DFT results

β-Si3N4(0001) with 6.0 Si-H and 6.0 NH per nm², surface N atom (bonded to H and 2 Si; 0.2 Å below the surface's top heavy atom; one of 9 alike) by r2SCAN on r2SCAN+rVV10 geometries => Bader effective charge of nitrogen in the ground state -1.97 e, net Bader charge of the core-ionized nitrogen atom, core-hole charge included -1.55 e
GaN, Hᵢ-Ge_Ga associate, charge 0, atom: N with 3 Ga at 1.98 Å and 1 Ge at 2.02 Å, 2.0 Å from the defect by DFT-r2SCAN => ground-state partial charge on nitrogen from Bader analysis -1.59 e, change in N Bader charge relative to the perfect crystal 0.02 e
wurtzite AlN (P63mc), C on N's site next to a vacancy of N, charge 0, atom: N with 4 Al at 1.88 to 1.91 Å, 3.1 Å from the defect by DFT-r2SCAN => ground-state partial charge on nitrogen from Bader analysis -2.40 e, change in N Bader charge relative to the perfect crystal 0.00 e
SiO₂ (amorphous, 4.1 surface OH per nm²), N atom (in C8H25MoN4; bonded to 2 C and Mo; one of 3 alike) of reacted Mo(NMe2)4 (turned into C8H25MoN4 (with H from the slab, on O)), coverage = 0.69/nm2 by r2SCAN on r2SCAN+rVV10 geometries (remark: one small patch, and a learned potential made the glass; the surface is metastable, as it has a lower form; other products may be lower) => Bader effective charge of nitrogen in the ground state -1.14 e, net Bader charge of the core-ionized nitrogen atom, core-hole charge included -1.15 e, increase in the adsorbate's Bader electron population with the core hole (an overestimate of the charge transfer) 0.10, max–min spread in initial-state N 1s chemical shifts among like atoms 0.29 eV
Ru(0001), with a quarter layer of O in hcp hollows (2×2), N atom (bonded to H, C and N) of intact adsorbed benzotriazole, coverage 0.99 per nm² by r2SCAN on r2SCAN+rVV10 geometries => Bader effective charge of nitrogen in the ground state -0.87 e, net Bader charge of the core-ionized nitrogen atom, core-hole charge included -0.97 e, increase in the adsorbate's Bader electron population with the core hole (an overestimate of the charge transfer) 0.85